First-principles data

compound; symmetry; system; theory; result
Na2Ca3B5O8(SO4)2(OH)2Cl; C2/c; H vacancy; r2SCAN with HSE06 band edges; "E(+/0) - E_VBM 2.09 eV; donor ionization energy (+/0) 5.41 eV; acceptor ionization energy (0/−) 2.56 eV; E_CBM - E(0/−) 4.95 eV"
Li4Al3Ge3O12I; P-43n; neutral Li vacancy, Li-rich; r2SCAN; unrelaxed defect formation energy 5.35 eV